crystal & case & theory & remark & longest Co-C bond length within the adsorbate [Å] & longest C-O bond length within the adsorbate [Å] & Co-N bond length within the adsorbate [Å] & N-O bond length within the adsorbate [Å] \\
\hline
Co(CO)$_3$(NO) adsorbed on Si-terminated CoSi$_2$(111) precovered with 2.7 Co per nm² & A = 1.12 nm² & rev-vdW-DF2 & an adsorbed state may be short-lived; it may split as it lands & 1.86 & 1.20 & 1.84 & 1.20 \\